Simulation summary

r²SCAN on r²SCAN+rVV10 geometries run on free-standing ZrO2 slab (parent phase: tetragonal P42/nmc, orientation: (001), cation layers: 8), hkl for a 3.6 × 3.6 × 5.2 Å cell, adsorbate-free, in-plane cell optimized, areas quoted as cleaved (remark: not checked against measurements) finished: energy of the parent bulk crystal relative to the bulk monoclinic (P21/c) phase = 79.8 meV per cation
r²SCAN+rVV10 run on free-standing HfO2 slab (parent phase: tetragonal P42/nmc, orientation: (110), cation layers: 2), bare slab constrained to its own symmetry, lateral cell dimensions optimized, areas based on the original cut, indices in the 3.6 × 3.6 × 5.2 Å basis (remark: not checked against measurements) finished: energy of the parent bulk crystal relative to the bulk monoclinic (P21/c) phase = 127.8 meV per cation
r²SCAN+rVV10 run on a free-standing (001) film of 6 cation layers cut from tetragonal (P42/nmc) Hf0.5Zr0.5O2, indexed on a 3.6 × 3.6 × 5.2 Å cell, Hf and Zr in alternate planes, with 2 HF taken up on each face per 26 Å² cell (remark: not checked against measurements) finished: energy of the parent bulk crystal relative to the bulk monoclinic (P21/c) phase = 94.5 meV per cation